Calculated properties

We ran DFT-r2SCAN on Mg4IrPd3 (space group P4/mmm) and found that its states at the Fermi level per eV per atom of its element (Ir 5d) is 0.20 and its states at the Fermi level per eV per atom of its element (Pd 4d) is 0.13.

When Co2Ge2LaMg (space group P4mm) is calculated with DFT-r2SCAN, the states at the Fermi level per eV per atom of its element (La 5d) is 0.72, the states at the Fermi level per eV per atom of its element (La 4f) is 0.062, the states at the Fermi level per eV per atom of its element (Co 3d) is 0.66, the states at the Fermi level per eV per atom of its element (Ge 4s) is 0.023 and the states at the Fermi level per eV per atom of its element (Ge 4p) is 0.36.

When FePd2Pt9 (space group P4/mmm) is calculated with DFT-r2SCAN, the states at the Fermi level per eV per atom of its element (Fe 3d) is 0.31, the states at the Fermi level per eV per atom of its element (Pd 4d) is 1.21 and the states at the Fermi level per eV per atom of its element (Pt 5d) is 1.11.

When Al2NbV (space group P4/mmm) is calculated with DFT-r2SCAN, the states at the Fermi level per eV per atom of its element (Nb 4d) is 0.41, the states at the Fermi level per eV per atom of its element (V 3d) is 0.62 and the states at the Fermi level per eV per atom of its element (Al 3p) is 0.12.

When MgSc2Ti (space group P4/mmm) is calculated with DFT-r2SCAN, the states at the Fermi level per eV per atom of its element (Sc 3d) is 0.39 and the states at the Fermi level per eV per atom of its element (Ti 3d) is 0.24.

When Hf2Fe (space group I4/mcm) is calculated with DFT-r2SCAN, the states at the Fermi level per eV per atom of its element (Hf 5d) is 0.74 and the states at the Fermi level per eV per atom of its element (Fe 3d) is 0.71.

When Mo2NiPt (space group Pmmn) is calculated with DFT-r2SCAN, the states at the Fermi level per eV per atom of its element (Mo 4d) is 0.84, the states at the Fermi level per eV per atom of its element (Ni 3d) is 0.76 and the states at the Fermi level per eV per atom of its element (Pt 5d) is 0.48.

When PdAu2Ga4 (space group C2/m) is calculated with DFT-r2SCAN, the states at the Fermi level per eV per atom of its element (Pd 4d) is 0.15, the states at the Fermi level per eV per atom of its element (Au 5d) is 0.060, the states at the Fermi level per eV per atom of its element (Ga 4s) is 0.071 and the states at the Fermi level per eV per atom of its element (Ga 4p) is 0.28.

When Ge2NiZr2 (space group C2/m) is calculated with DFT-r2SCAN, the states at the Fermi level per eV per atom of its element (Zr 4d) is 0.96, the states at the Fermi level per eV per atom of its element (Ni 3d) is 0.55, the states at the Fermi level per eV per atom of its element (Ge 4s) is 0.008 and the states at the Fermi level per eV per atom of its element (Ge 4p) is 0.13.

When AlCu6Sr (space group Immm) is calculated with DFT-r2SCAN, the states at the Fermi level per eV per atom of its element (Sr 4d) is 0.48, the states at the Fermi level per eV per atom of its element (Cu 3d) is 0.10 and the states at the Fermi level per eV per atom of its element (Al 3p) is 0.62.

We ran DFT-r2SCAN on GaGeLaSr (space group Amm2) and found that its states at the Fermi level per eV per atom of its element (Sr 4d) is 0.29, its states at the Fermi level per eV per atom of its element (La 5d) is 0.57, its states at the Fermi level per eV per atom of its element (La 4f) is 0.039, its states at the Fermi level per eV per atom of its element (Ga 4s) is 0.008, its states at the Fermi level per eV per atom of its element (Ga 4p) is 0.23 and its states at the Fermi level per eV per atom of its element (Ge 4s) is 0.007.

When AlCLa2Y (space group P4/mmm) is calculated with DFT-r2SCAN, the states at the Fermi level per eV per atom of its element (La 5d) is 0.35, the states at the Fermi level per eV per atom of its element (La 4f) is 0.054, the states at the Fermi level per eV per atom of its element (Y 4d) is 0.37, the states at the Fermi level per eV per atom of its element (Al 3p) is 0.45 and the states at the Fermi level per eV per atom of its element (C 2p) is 0.37.

We ran DFT-r2SCAN on Zr2TaRu3 (space group Cmmm) and found that its states at the Fermi level per eV per atom of its element (Zr 4d) is 0.35, its states at the Fermi level per eV per atom of its element (Ta 5d) is 0.53 and its states at the Fermi level per eV per atom of its element (Ru 4d) is 0.60.

We ran DFT-r2SCAN on BaGePd2 (space group R-3m) and found that its states at the Fermi level per eV per atom of its element (Ba 5d) is 0.48, its states at the Fermi level per eV per atom of its element (Pd 4d) is 0.32, its states at the Fermi level per eV per atom of its element (Ge 4s) is 0.041 and its states at the Fermi level per eV per atom of its element (Ge 4p) is 0.79.

We ran DFT-r2SCAN on Ag7Sb (space group Fm-3m) and found that its states at the Fermi level per eV per atom of its element (Ag 4d) is 0.033, its states at the Fermi level per eV per atom of its element (Sb 5s) is 0.097 and its states at the Fermi level per eV per atom of its element (Sb 5p) is 0.40.

When NiAl (space group R-3) is calculated with DFT-r2SCAN, the states at the Fermi level per eV per atom of its element (Ni 3d) is 0.31 and the states at the Fermi level per eV per atom of its element (Al 3p) is 0.18.

We ran DFT-r2SCAN on CaGe2LaPt5 (space group P4/mmm) and found that its states at the Fermi level per eV per atom of its element (Ca 3d) is 0.28, its states at the Fermi level per eV per atom of its element (La 5d) is 0.16, its states at the Fermi level per eV per atom of its element (La 4f) is 0.029, its states at the Fermi level per eV per atom of its element (Pt 5d) is 0.29, its states at the Fermi level per eV per atom of its element (Ge 4s) is 0.018 and its states at the Fermi level per eV per atom of its element (Ge 4p) is 0.39.

When V2Ni4Pt3 (space group P-1) is calculated with DFT-r2SCAN, the states at the Fermi level per eV per atom of its element (V 3d) is 1.28, the states at the Fermi level per eV per atom of its element (Ni 3d) is 1.05 and the states at the Fermi level per eV per atom of its element (Pt 5d) is 0.51.

When Heusler HoPd2Sn is calculated with DFT-r2SCAN, the states at the Fermi level per eV per atom of its element (Ho 5d) is 0.52, the states at the Fermi level per eV per atom of its element (Pd 4d) is 0.28, the states at the Fermi level per eV per atom of its element (Sn 5s) is 0.031 and the states at the Fermi level per eV per atom of its element (Sn 5p) is 0.55.

We ran r²SCAN+rVV10 on Bi3Ca6O (space group Cmc2_1) and found that its states at the Fermi level per eV per atom of its element (Ca 3d) is 0.30, its states at the Fermi level per eV per atom of its element (Bi 6s) is 0.022, its states at the Fermi level per eV per atom of its element (Bi 6p) is 0.071 and its states at the Fermi level per eV per atom of its element (O 2p) is 0.022.

We ran DFT-r2SCAN on GeNi2Pt2Si (space group P4mm) and found that its states at the Fermi level per eV per atom of its element (Ni 3d) is 0.14, its states at the Fermi level per eV per atom of its element (Pt 5d) is 0.056, its states at the Fermi level per eV per atom of its element (Ge 4s) is 0.028, its states at the Fermi level per eV per atom of its element (Ge 4p) is 0.10 and its states at the Fermi level per eV per atom of its element (Si 3p) is 0.10.

When Cu4Ge2Mg (space group R-3m) is calculated with DFT-r2SCAN, the states at the Fermi level per eV per atom of its element (Cu 3d) is 0.13, the states at the Fermi level per eV per atom of its element (Ge 4s) is 0.037 and the states at the Fermi level per eV per atom of its element (Ge 4p) is 0.62.

We ran DFT-r2SCAN on AlV6Zn (space group Amm2) and found that its states at the Fermi level per eV per atom of its element (V 3d) is 0.78, its states at the Fermi level per eV per atom of its element (Zn 3d) is 0.029 and its states at the Fermi level per eV per atom of its element (Al 3p) is 0.26.

We ran DFT-r2SCAN on Y2PtCu3Al4 (space group P-4m2) and found that its states at the Fermi level per eV per atom of its element (Y 4d) is 0.83, its states at the Fermi level per eV per atom of its element (Pt 5d) is 0.32, its states at the Fermi level per eV per atom of its element (Cu 3d) is 0.10 and its states at the Fermi level per eV per atom of its element (Al 3p) is 0.39.

When AuGePd6Sr2 (space group C2/m) is calculated with DFT-r2SCAN, the states at the Fermi level per eV per atom of its element (Sr 4d) is 0.19, the states at the Fermi level per eV per atom of its element (Pd 4d) is 0.21, the states at the Fermi level per eV per atom of its element (Au 5d) is 0.069, the states at the Fermi level per eV per atom of its element (Ge 4s) is 0.062 and the states at the Fermi level per eV per atom of its element (Ge 4p) is 0.55.

When Co4Hf5Pt (space group P4/mmm) is calculated with DFT-r2SCAN, the states at the Fermi level per eV per atom of its element (Hf 5d) is 0.66, the states at the Fermi level per eV per atom of its element (Co 3d) is 0.21 and the states at the Fermi level per eV per atom of its element (Pt 5d) is 0.37.

We ran r²SCAN+U on Fe2O9Sr3Ti (space group P4/mmm) and found that its states at the Fermi level per eV per atom of its element (Sr 4d) is 0.001, its states at the Fermi level per eV per atom of its element (Fe 3d) is 0.098, its states at the Fermi level per eV per atom of its element (Ti 3d) is 0.011 and its states at the Fermi level per eV per atom of its element (O 2p) is 0.087.

We ran DFT-r2SCAN on Ca2InIr2 (space group C2/c) and found that its states at the Fermi level per eV per atom of its element (Ca 3d) is 0.18, its states at the Fermi level per eV per atom of its element (Ir 5d) is 0.79, its states at the Fermi level per eV per atom of its element (In 5s) is 0.046 and its states at the Fermi level per eV per atom of its element (In 5p) is 0.50.

When CoPt2 (space group I4/mmm) is calculated with DFT-r2SCAN, the states at the Fermi level per eV per atom of its element (Co 3d) is 0.91 and the states at the Fermi level per eV per atom of its element (Pt 5d) is 0.37.

We ran DFT-r2SCAN on BaHg2 (space group P6/mmm) and found that its states at the Fermi level per eV per atom of its element (Ba 5d) is 1.24 and its states at the Fermi level per eV per atom of its element (Hg 5d) is 0.010.

We ran r²SCAN+rVV10 on Ag2ZnSnTe3S (space group Cm) and found that its states at the Fermi level per eV per atom of its element (S 3p) is 0.003.

We ran DFT-r2SCAN on Mg2Zn2Al3 (space group C2/m) and found that its states at the Fermi level per eV per atom of its element (Zn 3d) is 0.009 and its states at the Fermi level per eV per atom of its element (Al 3p) is 0.35.